Within optB88-vdW//rev-vdW-DF2, the bond scission of adsorbed H₂O₂ that gives OOH* and H* on molybdenum (110) (remark: the same calculation in rev-vdW-DF2 missed its lab check; only an estimate, as no saddle converged; a reactant or product has no intact minimum) is found to have an Ea,app (from the gas-phase reactant) of -0.83 eV.
the decomposition of surface-bound O₂ to 2 surface-bound oxygen atoms on Rh(111) already carrying 4.0 Cl per nm² (supercell area of 1.01 nm²) was studied in optB88-vdW//rev-vdW-DF2 (remark: the same calculation in rev-vdW-DF2 missed its lab check on clean surfaces' barriers; any barrier to entering the layer is left out), where its Ea,app (from the gas-phase reactant) equals -1.42 eV.
Within RPBE//rev-vdW-DF2, the dissociation of adsorbed HCN into adsorbed CH and N on Si/Ti-terminated C54 TiSi₂(131) (a < b < c setting) is found to have an Ea,app (from the gas-phase reactant) of -0.64 eV.
the reaction Ir(acac)3* → Ir(CH3C(O)CC(CH3)O)(acac)2* + H* on Ir(111) precovered with 5.0 O per nm² (1.61 nm² cell, acac: acetylacetonate) was studied in r2SCAN+rVV10//rev-vdW-DF2 (remark: the same calculation in rev-vdW-DF2 missed its lab check on clean surfaces' barriers; any barrier to entering the layer is left out), where its Ea,app (from the gas-phase reactant) equals -1.96 eV.
Within RPBE//rev-vdW-DF2, the reaction HCl* → Cl* + H* on Si-terminated ZrSi2(021) (axes c < a < b) (remark: the saddle is mainly another motion than the bond's breaking; the top lies below the separated reactants or products) is found to have an Ea,app (from the gas-phase reactant) of 0.15 eV.
SiBrI₃_ads → SiBrI₂_ads + I_ads on silicon-terminated TaSi₂(101̄2) was studied in RPBE//rev-vdW-DF2, where its Ea,app (from the gas-phase reactant) equals 0.56 eV.
SiH₃OC(CH₃)(CHC(CH₃)(O))* → SiH₂OC(CH₃)(CHC(CH₃)(O))* + H* on the Si-terminated PtSi(011) surface (b < a < c) was studied in optB88-vdW//rev-vdW-DF2 (remark: the same calculation in rev-vdW-DF2 missed its lab check), where its Ea,app (from the gas-phase reactant) equals -2.12 eV.
SiH₂Cl₂* → SiHCl₂* + H* on Co-precovered Co/Si-terminated CoSi(100) (20.5 Co/nm²) (supercell area of 1.17 nm²) was studied in RPBE//rev-vdW-DF2 (remark: the saddle is mainly another motion than the bond's breaking; further bonds break past the saddle), where its Ea,app (from the gas-phase reactant) equals 0.36 eV.